DFT results

rev-vdW-DF2 run on WMoS4, 2D sheet finished: VBM depth below vacuum = 6.0 eV
PBE0@PBE run on ZrAsBr, sheet, +2.4% uniaxial strain in its plane, at right angles to a shortest lattice vector, other dimensions held (remark: doubtful) finished: VBM depth below vacuum = 5.8 eV
HSE06@PBE run on GaS, sheet, +1.6% uniaxial strain in its plane, at right angles to a shortest lattice vector finished: VBM depth below vacuum = 6.7 eV
HSE06@PBE run on MoSSe, 2D sheet, in-plane εxx = εyy = +0.5% (remark: doubtful) finished: VBM depth below vacuum = 6.1 eV
HSE06@PBE run on WMoSe4, 2D sheet finished: VBM depth below vacuum = 5.4 eV
DFT-HSE06 run on GeSe, 2D sheet, in-plane εxx = εyy = +0.75% finished: VBM depth below vacuum = 4.9 eV
DFT-PBEsol run on SnHgSeTe, 2D sheet (remark: doubtful) finished: VBM depth below vacuum = 4.8 eV
DFT-HSE06 run on GaSe, 2D sheet finished: VBM depth below vacuum = 6.4 eV